First-principles data

According to RPA@r2SCAN, K2Cs2SSe [R3m] has a ΔE_mix vs. R-3m Cs4SSe and R-3m K4SSe of 43.83 meV/atom.
According to AM05, Cs5K3S2Se2 [Cm] (remark: doubtful: it includes the strain energy of another functional's geometry) has a ΔE_mix vs. R-3m Cs4SSe and R-3m K4SSe of 23.22 meV/atom.